TaRh4Al5(110) surface [P4/mmm], slab thickness = 6.2 Å / r²SCAN+SOC / density of states within about 0.2 eV of the Fermi level 0.609 states/eV per atom
CaAu2 [Imma], point defect Au(i)×, Ca-rich case, periodic cell with 24 atoms / DFT-HSE06 (remark: doubtful: it includes the strain energy of another functional's geometry) / defect formation energy 1.81 eV
PtAg(010) surface [Pmmn], slab thickness = 11.8 Å / DFT-PBEsol (remark: doubtful: the cells may differ in a second way, such as a distortion that only some of them made, so their differences needn't come from the stated change) / work function 5.16 eV
LaNiBN(100) surface [P4/nmm], slab thickness = 7.4 Å / DFT-r2SCAN / surface energy 1.65 J/m²
kesterite-type Cu2ZnGeS4, point defect Ag(Cu) (site 1 of 2), sublattice concentration 1/8 / DFT-r2SCAN / substitution energy 0.61 eV
LiO2 [Pa-3], (001) surface, 12.0 Å film / DFT-r2SCAN / mean distance to the nearest neighbour 1.552 Å / distance between the film's outermost nuclei 9.593 Å / shortest distance between two atoms 1.306 Å
L12 FePt3 [Pm-3m] / DFT-HSE06 / density of states within about 0.4 eV of the Fermi level 0.375 states/eV per atom / spin polarisation near the Fermi level -13.88 % / largest spin moment on one atom 3.833 μB [measured: ordered moment = 3.3 μB (Cu3Au type, for Fe, atomically ordered, neutron diffraction)]
BaAg2AlSe4 [I222] / PBEsol+D3(BJ) (remark: doubtful: it includes the strain energy of another functional's geometry) / energy of formation -0.77 eV per atom